Simulation summary

According to HISS, an N vacancy with added S near the interface of SiO2 on Si3N4 (1.1 Å into the amorphous SiO2 from interface 1) (remark: one site in one model; a metastable level in HSE06; the same calculation in HSE06 missed its lab check) has a transition level above valence band of amorphous Si3N4 (+1/0) of 3.22 eV and a transition level above valence band of amorphous Si3N4 (0/-1) of 3.30 eV.
At the HSE06 level, an N vacancy near the interface of Si3N4 on the polar faces of Al0.25Ga0.75N (1.4 Å into the Al0.25Ga0.75N from interface 1, the metal face, (0001), of Al0.25Ga0.75N against Si3N4, at a site bonded to 4 Ga) (remark: one site in one model; this method missed its lab check) shows a transition level above valence band of amorphous Si3N4 (+1/0) of 2.51 eV, a transition level below conduction band of amorphous Si3N4 (+1/0) of 1.93 eV, a transition level above valence band of Al0.25Ga0.75N (0/-1) of 3.48 eV, a transition level below conduction band of Al0.25Ga0.75N (0/-1) of 0.24 eV, a transition level above valence band of amorphous Si3N4 (0/-1) of 2.73 eV and a transition level below conduction band of amorphous Si3N4 (0/-1) of 1.72 eV.
According to HSE06, a-Al2O3/a-Si3N4 interface with a nearby nitrogen vacancy (5.2 Å into the amorphous Si3N4 from interface 2, at a site bonded to 3 Si) (remark: one site in one model; a metastable level; this method missed its lab check) has a transition level above valence band of amorphous Si3N4 (+2/+1) of 0.27 eV, a transition level below conduction band of amorphous Si3N4 (+2/+1) of 4.17 eV, a transition level above valence band of amorphous Al2O3 (+2/+1) of 2.39 eV, a transition level below conduction band of amorphous Al2O3 (+2/+1) of 3.04 eV, a transition level above valence band of amorphous Si3N4 (+1/0) of 2.50 eV and a transition level below conduction band of amorphous Si3N4 (+1/0) of 1.94 eV.